DFT results

[transition-state theory on optB88-vdW//r2SCAN+rVV10 (no better than guessing on published processes)] clean Ru(0001) vs. methylated amorphous SiO2 as a proxy for SiOCH, with Si-CH3 and OH densities of 2.8 and 1.4 nm⁻², initial uptake of (ethylcyclopentadienyl)(pyrrolyl)ruthenium after the inhibitor bis(dimethylamino)dimethylsilane (100 Pa; a layer with a one-molecule gap in each cell wherever it stays, which leaves SiOCH with none), at 10 Pa precursor (remark: r2SCAN+rVV10 missed its lab check on sticking probabilities; first steps on ideal surfaces, not a film's selectivity; one patch of a glass that a learned potential made; the limits are for a further step that takes 1 s or no time; the slab may have a lower form; this approach missed its lab check on selectivity; uptake on Ru(0001) is rough): lower bound on log10(r_uptake on Ru(0001) / r_uptake on SiOCH) at 250 °C = 5.0, upper end of the range of log10(rate on Ru(0001) / rate on SiOCH) for uptake at 250 °C = 8.2